Computed values

r2SCAN+rVV10 run on C28H40Cl4N2Nb in P1 finished: EFG tensor eigenvalue V_zz for Nb = 3.58 ×10²¹ V/m², quadrupole asymmetry parameter for niobium = 0.65, absolute value of the nuclear quadrupole coupling constant of niobium = 27.7 MHz, max. NQR freq. (Nb) = 4.45 MHz
DFT (r2SCAN) run on Na5AgGe2S7 in C2/c finished: EFG tensor eigenvalue V_zz for Ag = 9.37 ×10²¹ V/m², quadrupole asymmetry parameter for silver = 0.10, EFG tensor eigenvalue V_zz for Ge = 5.38 ×10²¹ V/m², quadrupole asymmetry parameter for germanium = 0.08, absolute value of the nuclear quadrupole coupling constant of germanium = 25.5 MHz, max. NQR freq. (Ge) = 4.24 MHz
r2SCAN+rVV10 run on ZrNbTe3 in C2/m finished: EFG tensor eigenvalue V_zz for Zr = 5.63 ×10²¹ V/m², quadrupole asymmetry parameter for zirconium = 0.69, absolute value of the nuclear quadrupole coupling constant of zirconium = 24.0 MHz, max. NQR freq. (Zr) = 6.67 MHz, EFG tensor eigenvalue V_zz for Nb = -5.64 ×10²¹ V/m², quadrupole asymmetry parameter for niobium = 0.67
DFT (r2SCAN) run on Ag2Zn2Sn in P4/mbm finished: EFG tensor eigenvalue V_zz for Ag = 6.28 ×10²¹ V/m², quadrupole asymmetry parameter for silver = 0.67, EFG tensor eigenvalue V_zz for Zn = -2.16 ×10²¹ V/m², quadrupole asymmetry parameter for zinc = 0.40, absolute value of the nuclear quadrupole coupling constant of zinc = 6.36 MHz, max. NQR freq. (Zn) = 1.85 MHz
r2SCAN+rVV10 run on Ba7In2SbN2 in Cmmm finished: EFG tensor eigenvalue V_zz for In = -4.08 ×10²¹ V/m², quadrupole asymmetry parameter for indium = 0.86, absolute value of the nuclear quadrupole coupling constant of indium = 76.1 MHz, max. NQR freq. (In) = 11.9 MHz, EFG tensor eigenvalue V_zz for Sb = -0.61 ×10²¹ V/m², quadrupole asymmetry parameter for antimony = 0.45
DFT (r2SCAN) run on YPd4Ge2 in P4_2/mnm finished: EFG tensor eigenvalue V_zz for Y = 3.89 ×10²¹ V/m², quadrupole asymmetry parameter for yttrium = 0.70, EFG tensor eigenvalue V_zz for Pd = -4.58 ×10²¹ V/m², quadrupole asymmetry parameter for palladium = 0.35, absolute value of the nuclear quadrupole coupling constant of palladium = 73.1 MHz, max. NQR freq. (Pd) = 21.4 MHz
DFT (r2SCAN) run on Mo3Rh2Pt2 in P-1 finished: EFG tensor eigenvalue V_zz for Rh = 0.84 ×10²¹ V/m², quadrupole asymmetry parameter for rhodium = 0.85
r2SCAN+rVV10 run on KAlSnS4 in I-4 finished: EFG tensor eigenvalue V_zz for K = 1.11 ×10²¹ V/m², quadrupole asymmetry parameter for potassium = 0.00, absolute value of the nuclear quadrupole coupling constant of potassium = 1.62 MHz, max. NQR freq. (K) = 0.809 MHz, EFG tensor eigenvalue V_zz for Al = 3.17 ×10²¹ V/m², quadrupole asymmetry parameter for aluminum = 0.00
r2SCAN+rVV10 run on V2CSe2 in R-3m finished: EFG tensor eigenvalue V_zz for V = -0.86 ×10²¹ V/m², quadrupole asymmetry parameter for vanadium = 0.25, absolute value of the nuclear quadrupole coupling constant of vanadium = 1.08 MHz, max. NQR freq. (V) = 0.229 MHz, EFG tensor eigenvalue V_zz for C = 0.34 ×10²¹ V/m², quadrupole asymmetry parameter for carbon = 0.11
DFT (r2SCAN) run on CaMnOS in P6_3mc finished: EFG tensor eigenvalue V_zz for S = -0.35 ×10²¹ V/m², quadrupole asymmetry parameter for sulfur = 0.48, absolute value of the nuclear quadrupole coupling constant of sulfur = 0.589 MHz, max. NQR freq. (S) = 0.306 MHz
r2SCAN+rVV10 run on DyAgTe2 in P-42_1m finished: EFG tensor eigenvalue V_zz for Ag = 4.35 ×10²¹ V/m², quadrupole asymmetry parameter for silver = 0.00, EFG tensor eigenvalue V_zz for Te = 12.8 ×10²¹ V/m², quadrupole asymmetry parameter for tellurium = 0.89
DFT (r2SCAN) run on Sc2MgGeC in P4/mmm finished: EFG tensor eigenvalue V_zz for Sc = -12.4 ×10²¹ V/m², quadrupole asymmetry parameter for scandium = 0.08, absolute value of the nuclear quadrupole coupling constant of scandium = 65.9 MHz, max. NQR freq. (Sc) = 14.1 MHz, EFG tensor eigenvalue V_zz for Mg = -5.08 ×10²¹ V/m², quadrupole asymmetry parameter for magnesium = 0.00